HfZr2SiO8 [I-4], at 20 GPa by GGA-PBEsol -> hole effective mass mh* harmonically averaged over directions 1.904 m_e